Simulation summary

formula  symmetry  method  remark  calculated energy band gap [eV]
MoZr₂Se₃Te₃  Cm  HSE  not the ground state  0.00
Ba₆ZrSe₅S₃  Fmm2  HSE  -  2.87